Calculated properties

PBEsol gives beta-magnesium hydride (space group Pa-3) a calculated band gap of 2.45 eV.
HSE06@PBE predicts that ordered CdSe0.25Te0.75 (space group P3m1) (-1% biaxial strain in the (0001) plane) has a calculated band gap of 1.00 eV.
PBE predicts that the titanium niobium molybdenum nitride TiNb2MoN4 (space group P3m1) (-1% biaxial strain in the (11-20) plane) has a mean atomic volume of 10.3 Å^3/atom.
rev-vdW-DF2 predicts that the titanium aluminum carbide TiAlC2 (space group P4/mmm) (remark: without LO-TO splitting) has a highest Γ-point phonon frequency of 602 cm-1.
PBE predicts that the terbium vanadium germanide Tb3V2Ge3 (space group Cmcm) has a lattice parameter a of 4.029 Å, a cell parameter along the b axis of 12.05 Å and a lattice constant c of 13.79 Å.
PBEsol predicts that Zr3Mo4CrN8 (space group P3m1) (-1.6% uniaxial strain along [0001]) (remark: doubtful) has a density of states within about 0.4 eV of the Fermi energy of 0.506 states/eV per atom, an energy relative to the unstrained structure of 4.901 meV/atom and a uniaxial stress σ (positive in tension) of -9.482 GPa.
PBE predicts that the hafnium rhodium germanide HfRhGe (space group P-62m) (at 4 GPa) has a density of states within about 0.2 eV of the Fermi energy of 0.636 states/eV per atom.
PBEsol gives Cr5P4I4 (space group P3m1) (+3% biaxial strain in the (0001) plane) a mean atomic volume of 21.5 Å^3/atom.
r2SCAN predicts that strontium aluminum tantalate (space group P4/mmm) (-0.75% biaxial strain in the (110) plane) has a mean atomic volume of 12.0 Å^3/atom.
PBE+D3(BJ) gives Mn5SbO12 (space group C2/m) (+2.4% biaxial strain in the (001) plane) a net magnetic moment μ of 0.78 μ_B/atom.
r2SCAN predicts that WMo3S3Se5 (space group P3m1) (+4.5% shear strain between [0001] and [1-100]) has a me* of 0.60 m0.
vdW-DF-C09 predicts that KLaSiS4 (space group P21/m) (+2.4% biaxial strain in the (001) plane) has a mean atomic volume of 25.2 Å^3/atom.